Computed values

crystal & case & method & remark & energy relative to the bulk monoclinic (P21/c) phase and free H2O at 0 K [meV per cation] & energy of the crystal that it was cut from relative to the bulk monoclinic (P21/c) phase [meV per cation] \\
\hline
freestanding (101)-oriented tetragonal ZrO2 (P42/nmc) thin film with a thickness of 6 cation layers & indexed on a 3.6 × 3.6 × 5.2 Å cell, with 2 H2O taken up on each face per 45 Å² cell & r2SCAN+rVV10 & not checked against measurements & 162.9 & 60.9 \\